First-principles data

[DFT (r2SCAN)] PdAuF6 in P21/c: calculated band-gap deformation potential dE_g/d ln V = -2.53 eV, calculated volume deformation potential of the minimum direct band gap = -0.40 eV, volume scaling exponent of the magnetic moment = 0.00
[r2SCAN+rVV10] FrSnSe3 in P-1: E_form = -0.80 eV per atom
[DFT (r2SCAN)] TaNbFe2 in Fm-3m: incompressibility = 193 GPa
[r2SCAN+rVV10] SrPu4S8 in C2/m: μ_0M_s = 0.54 T, spin polarization P at the Fermi energy = 100 %
[DFT (r2SCAN)] Tl3MgHg2F9 in P-3m1: in-plane (ab) hole effective mass = 4.2 m_e, hole mass parallel to the c-axis = 13 m_e
[r2SCAN+U] Na2CuFeF7 in Cc: first-neighbor distance r(Cu–F) = 1.89 Å, first-neighbor distance r(Fe–F) = 1.92 Å, first-neighbor distance r(Na–F) = 2.14 Å
[r2SCAN+rVV10] Sn3Sb in C222: Vzz at the Sb nucleus = 8.48 ×10²¹ V/m², EFG asymmetry parameter η at the Sb site = 0.13, abs(CQ) for Sb = 111 MHz, highest NQR transition frequency for Sb = 33.3 MHz
[DFT (r2SCAN)] Fe5ZnAl2 in I4/mmm: Fe 3d contribution to N(EF) in states per eV per Fe atom = 1.02, Zn 3d contribution to N(EF) in states per eV per Zn atom = 0.014, Al 3p contribution to N(EF) in states per eV per Al atom = 0.27
[DFT (r2SCAN)] La2ScIn3 in P4/mmm: density of electronic states at εF = 0.60 per eV per atom
[DFT (r2SCAN)] Rh3Pt4Zn2 in C2/m: density of electronic states at εF = 0.99 per eV per atom
[DFT (r2SCAN)] V12WGe3 in Pmmm: unscreened Drude plasma energy = 2.25 eV, lowest bare plasma energy over all polarisations = 2.13 eV, lowest plasmon energy = 21.30 eV, −ε1/ε2 at 633 nm = 0.11, solar absorptivity of the opaque material = 36 %, T_lum (film thickness 10 nm) = 16 %
[DFT (r2SCAN)] Y2Pt4CuSb3 in P-4m2: number of 4d electrons per yttrium atom in filled states = 2.1, EF-referenced center of mass of the occupied Y 4d partial DOS = -2.60 eV, number of 5d electrons per platinum atom in filled states = 9.1, EF-referenced center of mass of the occupied Pt 5d partial DOS = -3.83 eV, number of 3d electrons per copper atom in filled states = 9.8, EF-referenced center of mass of the occupied Cu 3d partial DOS = -2.54 eV
[DFT (r2SCAN)] MnNiRuAl in F-43m: net spin moment = 1.02 Bohr magnetons per atom
[DFT (r2SCAN)] YMn2AlC in Cmcm: Bader partial charge averaged over Y sites = 1.78 e, Bader partial charge averaged over Mn sites = -0.36 e, Bader partial charge averaged over Al sites = 0.55 e, Bader partial charge averaged over C sites = -1.61 e
[r2SCAN+U] Ge2MoO6 in C2/c: Vzz at the Ge nucleus = 5.03 ×10²¹ V/m², EFG asymmetry parameter η at the Ge site = 0.37, abs(CQ) for Ge = 23.8 MHz, highest NQR transition frequency for Ge = 3.93 MHz, Vzz at the Mo nucleus = -7.77 ×10²¹ V/m², EFG asymmetry parameter η at the Mo site = 0.36
[r2SCAN+rVV10 shifted to the HSE06 gap] Ag3PTe4 in Pmn21: long-wavelength refractive index = 3.38, optical permittivity ε_opt = 11.4, refractive index at 589 nm = 3.29, zero-frequency electronic birefringence Δn(0) = 0.117, birefringence (λ = 589 nm) = 0.501, direct optical absorption onset E_onset at 1 μm⁻¹ = 0.69 eV